With r²SCAN ΔSCF on HSE06 geometries, we obtain for a Si atom (bonded to 3 O at 1.61 to 1.66 Å and 1 Si at 2.48 Å; 1.3 Å from the defect's centre; 4.0 Å into the amorphous SiO2 from the interface at the C face (000-1) of 4H-SiC) at an O vacancy (charge 0; 4.3 Å into the amorphous SiO2 from the interface at the C face (000-1) of 4H-SiC) in a stack of nitrided SiO2 on the polar faces of 4H-SiC (remark: atoms' shifts narrowly missed their lab check; one small model of the interface; the frozen core made Si's shifts 12% too large in test molecules) a core-level Si 2p binding-energy shift (relative to the same atom without the defect) of -0.64 eV.

Calculations on a free-standing (10-10) film of 6 cation layers cut from wurtzite (P63mc) ZnO (2×1 cell, bare, doped with 1 Ca for Zn per 34 Å² cell, dopants in the second cation layer) with LDA on r²SCAN+rVV10 geometries (remark: the same calculation in r2SCAN+rVV10 missed its lab check) yield a segregation energy from the film's middle (negative if favorable) of 0.015 eV per Ca.

With HSE06 on r²SCAN geometries, we obtain for an H atom (of a hydroxyl; nearest O at 0.995 and 1.68 Å; its O has In at 2.28 Å (which has 6 O), In at 2.36 Å (6 O), In at 2.53 Å (4 O)) at interstitial H (charge -1; as a hydroxyl; nearest metals In at 2.4 Å, In at 2.7 Å, In at 2.7 Å, In at 2.8 Å and Zn at 2.8 Å) in amorphous In-Zn mixed oxide with a molar In-to-Zn ratio of 2:1 (remark: such values missed their lab check, which had only other elements; a learned potential made the glass; the structure isn't a minimum in HSE06; it may ionize in a larger cell; metals trap two of the electrons, and in HSE06 such forms are almost never as stable as charge +1) a quadrupole coupling C_Q of ²H of 0.205 MHz and a field-gradient asymmetry η of 0.07.

Calculations on a surface Zr atom (bonded to 6 O, and to Cl of the adsorbate; 1.1 Å below the adsorbate-free surface's top heavy atom; one of 2 alike) beside intact adsorbed TaCl5 on pristine (-111) facet of m-ZrO₂ (coverage 0.75 × 10¹⁴ cm⁻²) with PBEsol ΔSCF on r²SCAN+rVV10 geometries (remark: its lab check passed, but had no case like this; its calibration, in a metal, may not carry over; less sure for a transition metal in a compound) yield a core-level Zr 3d5/2 binding energy (from the vacuum level of the adsorbate-free surface, calibrated to one measured line) of 186.48 eV.

Calculations on Al₃Sc (scandium trialuminide) (space group #221) (L1₂, sheared along [100] on (001), normal and other shear stresses relaxed) with DFT-PBEsol (remark: the same calculation in r2SCAN missed its lab check; in r2SCAN an instability sets in before the peak) yield an ideal shear strength (first peak of the true stress) of 10.6 GPa.

With G0W0@ωB97X-D3(BJ)//ωB97X-D3(BJ), we obtain for gaseous BCl2(OtBu) (name: (tert-butoxy)dichloroborane) a binding energy of occupied level 7 (counted from the highest, with levels of like energy grouped) of 13.1 eV, a binding energy of occupied level 8 (counted from the highest, with levels of like energy grouped) of 13.7 eV, a binding energy of occupied level 9 (counted from the highest, with levels of like energy grouped) of 14.0 eV, a binding energy of occupied level 10 (counted from the highest, with levels of like energy grouped) of 14.7 eV, a binding energy of occupied level 11 (counted from the highest, with levels of like energy grouped) of 15.0 eV and a binding energy of occupied level 12 (counted from the highest, with levels of like energy grouped) of 16.1 eV.

Calculations on a 4-atom Sn cluster on bare RuO2(110) (unreacted with the surface) with DFT-PBEsol (remark: the same calculation in r2SCAN+rVV10 missed its lab check; the slab's magnetism may be an artefact; the heaped form may be barely stable, or a saddle) yield an energy of the heaped or upright form less the flat-lying form of 1.67 eV.

Calculations on La on Hf's site next to Ta on Hf's site in HfO2 (space group Pca21) (charge -3, spin 1/2, about C1 symmetry, nucleus: La with 8 O at 2.23 to 2.57 Å, part of the defect, 3.59 Å from the atom with the most spin) with hybrid DFT (HSE06) (remark: hardly checked against measurements for such a metal; the electron may be partly the host's own; the isotropic part lacks core polarization) yield a principal ¹³⁹La hyperfine value (smallest in size) of -0.07 MHz, a principal ¹³⁹La hyperfine value (middle in size) of 0.30 MHz and a principal ¹³⁹La hyperfine value (largest in size) of 1.79 MHz.